Calculated properties

At the LDA (VWN) level, Pd₂Si₄TiZr [No. 6] shows a mean density of states in a window of roughly ±0.2 eV centred on EF of 0.313 states/eV per atom.